Calculated properties

bilayer of H-WSeTe (Te-W-Se from the bottom) on H-WSeTe (Se-W-Te from the bottom) sliding from AbA BcB to AbA CaC stacking, site order: bottom to top, uppercase = anion / optB86b-vdW (remark: not checked against measurements; sensitive to the choice of valence shells) / interlayer binding energy per unit area: 24.35 meV Å⁻² / barrier height along the sliding path: 16.82 meV per unit cell / lateral sliding barrier divided by the in-plane cell area: 1.670 meV Å⁻² / interlayer shear strength: 430 MPa
unsupported 6-cation-layer Hf0.5Zr0.5O2 (101) slab cleaved from the tetragonal P42/nmc phase, indexed on a 3.6 × 3.6 × 5.2 Å cell, Hf and Zr in alternate planes, with 2 H2O taken up on each face, doped with 2 Y for Hf and 1 O vacancy per 45 Å² cell, dopants in the outermost cation layer at the face with the higher vacuum level before doping / r2SCAN on r2SCAN+rVV10 geometries (remark: not checked against measurements) / E_sol vs. Y2O3 (bixbyite, consumed) and HfO2 (monoclinic, released): -0.668 eV per Y
one H2O molecule on free-standing monolayer h-BN with a 13-atom hole (the three rings about one B) whose 9 rim atoms each carry one H, at the transition state for passing through / r2SCAN+rVV10 (remark: within the noise) / harmonic frequency of the guest's 6th highest mode (frozen sheet): 91 cm⁻¹ / harmonic frequency of the guest's 7th highest mode (frozen sheet): 47 cm⁻¹ / harmonic wavenumber of the guest with the sheet held still (8th highest mode, negative if imaginary): -34 cm-1
bare (0001)-oriented cobalt surface, ordered monolayer of the phosphonic acid C18H39O3P (R-PO(OH)2 → RPO3* + H2, R = octadecyl), 3.17 molecules/nm², 1 per cell / optB88-vdW on rev-vdW-DF2 geometries (remark: this kind of calculation missed its lab check; such changes were mostly too negative; noisy by about 0.05 eV) / work function shift ΔΦ on coating: -1.37 eV
low quartz (SiO2), Ir_Si defect, charge -1, spin 1, about C2 symmetry, nucleus: Si with 4 O at 1.60 to 1.62 Å, 3.03 Å from the atom with the most spin, mean of 2 alike / DD-PBE0 on HSE06 geometries / integrated spin magnetization in the atom's Voronoi volume: 0.001 electrons
a-Ga2O3, reaction Ga-O + H2S → Ga-SH + H-O of one molecule with one Ga-O bond, TS, one representative scissile bond (originally 2.01 Å), attacked Ga centre bound to 6 O, leaving-group O bound to 3 Ga at 107° and 131° to the scissile bond / r2SCAN+rVV10 (remark: a learned potential made the glass; other bonds change too) / q_Bader(attacked Ga): 1.93 e / QTAIM charge of the leaving O atom: -1.26 e / Bader charge q of the S from the incoming molecule: -0.23 e / q_Bader(transferred H): 0.19 e
AlAs (F-43m, cubic), As on Al's site at the Al core of the 30° Shockley partial, Burgers vector 1/6⟨112⟩, line along ⟨110⟩, glide plane (111), core structure: glide set, with its core atoms paired along the line, one defect per 16.1 Å of line / DFT-r2SCAN / dNN(As), bulk, q = +1: 2.55 angstrom / Löwdin charge of As in the bulk, charge state +1: 0.25 e / m_Hirshfeld(As) in the bulk, q = +1: 0.07 μB
outward diffusion of P at the Pd(111) surface, 1.7 P atoms/nm², from its most stable site up to 2.15 Å deep to that on the surface / r2SCAN+rVV10 on rescaled rev-vdW-DF2 geometries (remark: not checked against measurements) / overall energy barrier without zero-point correction: 1.31 eV
reaction Ru(PhEt)(chd)* → Ru(chd)* + PhEt* on Ru(10-15) precovered with 5.9 NH per nm², 1.69 nm² cell, PhEt: ethylbenzene, chd: 1,3-cyclohexadiene / harmonic transition-state theory on r2SCAN+rVV10//rev-vdW-DF2 (remark: the same calculation in rev-vdW-DF2 missed its lab check on clean surfaces' barriers; a bond is so stretched that an adsorbate may be little more than its pieces; the layer rearranges into a higher form than its reference, and a lower one may exist; an adsorbate's ring lies on the surface, and has nearly left its metal; it may split as it lands; the search may have missed a lower arrangement of the layer; may be too fast, as any rise to the separated fragments isn't counted) / log10(kf/s⁻¹) at 200 °C: 7.9 / log10(kf/s⁻¹) at 300 °C: 8.8 / log10(kf/s⁻¹) at 400 °C: 9.4
amorphous phase of In-Ga-Zn-O with 3:2:1 cation stoichiometry, O atom (bonded to 1 Ga and 2 Zn; 1.98 Å from the defect) at interstitial H (charge +1; as a hydroxyl; nearest metals In at 2.6 Å, In at 2.7 Å, In at 2.7 Å, Ga at 2.8 Å and In at 3.0 Å) / LAK on r2SCAN geometries (remark: such values missed their lab check; a learned potential made the glass) / ¹⁷O quadrupolar coupling constant C_Q: -3.97 MHz
amorphous ternary oxide containing indium and zinc in a mole ratio of 1 to 5, O atom (bonded to 2 In and 2 Zn; 3.70 Å from the defect) at an O vacancy (charge +2; the missing O was bonded to 4 Zn; nearest metals Zn at 1.9 Å, Zn at 1.9 Å, Zn at 2.1 Å, Zn at 2.3 Å and Zn at 3.4 Å) / DFT-r2SCAN (remark: not checked against measurements; a learned potential made the glass; includes a lasting rearrangement of the glass; without the cell's charged background, about 0.2 eV higher per unit of positive charge; with the core hole its sign may differ) / initial-state oxygen 1s core-electron binding energy minus its mean value in the film without defects: -0.86 eV / change in the atom's initial-state O 1s binding energy on introducing the defect: -0.13 eV
the reaction Al(N(CH3)2)2* + NiCl2* → Al(N(CH3)2)2Cl* + NiCl* on Al-terminated NiAl(100) / harmonic transition-state theory on RPBE//rev-vdW-DF2 (remark: the saddle is only one stage's, and another may be higher; DFT didn't follow the whole path) / log10 of the forward reaction rate per site in s⁻¹ at unit coverages and 200 °C: 7.7 / log10 of the forward reaction rate per site in s⁻¹ at unit coverages and 300 °C: 8.8 / log10 of the forward reaction rate per site in s⁻¹ at unit coverages and 400 °C: 9.5 / log10 of the reverse reaction rate per site in s⁻¹ at unit coverages and 300 °C: 6.2